Calculated properties

Q: What does HSE06 give for monoclinic Al₃Cd₃SbAs₂Se₃ [Cm] (remark: doubtful: it includes the strain energy of another functional's geometry)?
A: The energy of mixing from CdAlAsSe and CdAlSbSe in the R3m structure is 0.224 meV/atom.